Simulation summary

Formula	Symmetry	Method	Result
Na3PaPu3Te8	R-3m	r²SCAN+rVV10	hull distance 9 meV/atom; cohesive energy per atom 4.05 eV/atom; density 6.63 g cm⁻³; spin-orbit-corrected formation energy per atom -1.271 eV/atom
NaCaUCl6	P-31c	r²SCAN+U	average Bader volume of Na 10.2 Å3; average Bader volume of Ca 13.2 Å3; average Bader volume of U 21.9 Å3; average Bader volume of Cl 35.8 Å3